Q: What does DFT (PBE) give for BaCa7Zn4S12 (space group Pm)?
A: The formation energy is -1.60 eV per atom.

Task: estimate the DFT (PBEsol) result for Ta2W3VC6 (space group Cm).
Answer: formation energy -0.20 eV per atom

Q: What does DFT (PBEsol) give for InAl2As2Sb (space group Imm2) (on the lattice of GaAl2As2Sb) (remark: without LO-TO splitting)?
A: The highest zone-center phonon frequency is 375 cm⁻¹.

Task: estimate the DFT (PBEsol) result for LaAu3InAl (space group P2/m).
Answer: computed band gap 0.00 eV

Q: What does DFT-LDA give for PbZnSe2 (space group R-3m) (1 GPa)?
A: The density of states within about 0.2 eV of the Fermi level is 0.060 states/eV per atom.

Q: What does DFT (PBE) give for Cr2HfGe2 (space group P2/c)?
A: The computed gap between filled and empty bands at the mesh's k-points, which can be wider than the band gap (0 if under 0.1 eV) is 0.00 eV.

Q: What does SevenNet-0 (machine-learned potential) give for InGaBAs3 (space group P3m1)?
A: The lowest optical phonon at the zone centre (negative if imaginary) is 41.63 cm⁻¹.

Task: estimate the MACE-MPA-0 (machine-learned potential) result for Fe2CuPtB4 (space group Pm).
Answer: lowest optical phonon at the zone centre (negative if imaginary) 94.56 cm⁻¹